First-principles data

At the PBEsol level, Na6ZnTl2 (space group C2/m) shows a first-shell ⟨d⟩ at the Tl site of 2.638 Å.